First-principles data

compound & symmetry & theory & reflectance (450 nm) [%] & reflectance (550 nm) [%] & reflectance (633 nm) [%] & reflectance (650 nm) [%] \\
\hline
Dy5Si3B & P63/mcm & r2SCAN & 44 & 44 & 46 & 46 \\
SnIn5Mg6 & Cmmm & r2SCAN & 81 & 83 & 79 & 78 \\
AgPt4Ca5 & P4/mmm & r2SCAN & 61 & 72 & 75 & 75 \\
Hf2ZrInC & P4/mmm & r2SCAN & 58 & 47 & 42 & 42 \\
one-dimensional long-period superstructure PdCu3 & P4/mmm & r2SCAN & 56 & 62 & 66 & 66 \\
InY8Se4 & I4/m & r2SCAN+rVV10 & 38 & 42 & 45 & 45 \\
InAu6La2 & P-3m1 & r2SCAN & 53 & 61 & 61 & 60 \\
ordered Zr2Ga2.5Al0.5 & P4/m & r2SCAN & 50 & 52 & 52 & 52 \\